Simulation summary

[HSE] amorphous ZrO2, interstitial C, mean over sites (remark: this method missed its lab check; a learned potential made the glass; only 1 of 6 sites gave a value): vertical CTL (+4 → +3) vs. VBM = 4.57 eV, E_c − E_vert(+4→+3) = 0.67 eV